DFT results

| Crystal | Case | Functional | Remark | ν_anh (Morse estimate) [cm^-1] |
|---|---|---|---|---|
| α-cristobalite SiO2(101) surface with 4.9 single silanol groups per nm² | band of the O-H stretch of hydrogen-bonded OH bonded to Si (one mode per cell) at the reacting site after the step B-O-H* + HfCl4 → B-O-HfCl3* + HCl (earlier: BCl3 binds at O-H and loses Cl as HCl, then H2O replaces the grafted group's Cl with OH, releasing HCl (twice)), 1.6 nm² cell | r2SCAN+rVV10 | such values missed their lab check in r2SCAN+rVV10; the product may have lower forms; rough for a hydrogen-bonded group | 3116 |